DFT results

Within HSE06, Hf2ZrSiSe8 (P-42m) is found to have an onset of the high-absorption region (α ≥ 10/μm) of 2.157 eV, a reflectance R at λ = 589 nm of 34.58 %, a refractive index n (λ = 589 nm) of 3.804, a 589 nm extinction coefficient of 0.425, a refractive index n (λ = 193 nm) of 1.915 and a 193 nm extinction coefficient of 2.171.